Calculated properties

1. In2Co2LaB in P4/mmm: DFT (PBEsol) elastic stiffness constant C13 81.98 GPa, elastic stiffness constant C33 160.4 GPa, elastic stiffness constant C44 82.81 GPa, largest local magnetic moment (spin contribution) 0.660 Bohr magnetons, ν_H 0.260, longitudinal sound velocity v_l (polycrystalline) 5.022 km/s
2. PdSrP in P-6m2: DFT (PBEsol) elastic stiffness constant C13 43.90 GPa, elastic stiffness constant C33 102.8 GPa, elastic stiffness constant C44 33.03 GPa, direction-averaged ω_p 4.925 eV, basal-plane Drude plasma energy ħω_p 5.914 eV, unscreened plasma frequency along c 1.681 eV